Computed values

amorphous In-Ga-Zn-O (In:Ga:Zn = 2:1:1), In atom (neighbours O at 2.10, 2.11, 2.20 and 2.22 Å; H at 1.80 Å; nearest metal In at 3.28 Å; 1.8 Å from the defect) at an O vacancy holding one H (charge +1; as H on metal; the missing O was bonded to 3 In and 1 Zn; nearest metals In at 1.9 Å, In at 2.5 Å, Zn at 2.6 Å, In at 2.7 Å and In at 3.3 Å) by r2SCAN ΔSCF (remark: not checked against measurements; a learned potential made the glass; includes a lasting rearrangement of the glass; without the cell's charged background, about 0.2 eV higher per unit of positive charge) → In 3d core-level binding energy shift relative to the In average in the defect-free film -0.11 eV
amorphous In-Ga oxide (In:Ga = 2:1), In atom (neighbours O at 2.06, 2.08, 2.15, 2.20, 2.25 and 2.57 Å; nearest metal In at 3.13 Å), defect-free, quenched sample 1 by HSE06 ΔSCF on r2SCAN geometries (remark: not checked against measurements; a learned potential made the glass) → In 3d core-level binding energy shift relative to the In average in the defect-free film -0.05 eV
bixbyite diindium trioxide [Ia-3, #206], gold on the indium site (Au_In), charge +2, on the In site with 6 O at 2.18 Å, atom: In with 6 O at 2.11 to 2.29 Å, 3.4 Å from the defect by r2SCAN ΔSCF (remark: such values missed their lab check, which had only other elements) → In 3d BE shift referenced to the same crystallographic site in the pristine host 0.73 eV, In 3d core-level binding energy shift relative to the average over In sites in the perfect crystal 0.74 eV, In 3d initial-state CLS vs. the equivalent site in defect-free bulk 0.78 eV, final-state term of the In 3d CLS (referenced to the equivalent site in the defect-free bulk) -0.05 eV
amorphous In-Ga-Zn-O (In:Ga:Zn = 5:1:6), In atom (neighbours O at 2.09, 2.10, 2.15, 2.17 and 2.27 Å; H at 2.13 Å; nearest metal Ga at 3.02 Å; 2.13 Å from the defect) at interstitial H (charge -1; as H on metal; nearest metals In at 2.1 Å, In at 2.2 Å, In at 2.2 Å, In at 2.9 Å and Zn at 2.9 Å) by r2SCAN ΔSCF (remark: not checked against measurements; a learned potential made the glass; usually not the lowest form at this charge; without the cell's charged background, about 0.2 eV higher per unit of positive charge) → In 3d core-level binding energy shift relative to the In average in the defect-free film -0.11 eV